- 5-layer stack of WS2 in AbA BcB AbA BaB CbC stacking, anion positions in capital letters, lowest atomic plane first: HSE06 on r2SCAN+rVV10 geometries (remark: not checked against measurements) valence-band maximum (VBM) at Γ vs. vacuum above the slab -5.465 eV, VBM weight on layer 1 from the bottom 8 %, VBM weight on layer 2 from the bottom 35 %, VBM weight on layer 3 from the bottom 36 %, VBM weight on layer 4 from the bottom 18 %, VBM weight on layer 5 from the bottom 3 %
- an antiparallel bilayer of MoS2 in AbA BaB stacking, sites lettered from the bottom, anions in capitals: HSE06 on r2SCAN+rVV10 geometries (remark: not checked against measurements) valence-band maximum (VBM) at Γ vs. vacuum above the slab -5.973 eV, VBM weight on layer 1 from the bottom 50 %, VBM weight on layer 2 from the bottom 50 %, K-point conduction-band minimum (CBM) measured from the upper-surface vacuum level -4.216 eV, layer 1 contribution to the CBM (layers counted from the bottom) 50 %, layer 2 contribution to the CBM (layers counted from the bottom) 50 %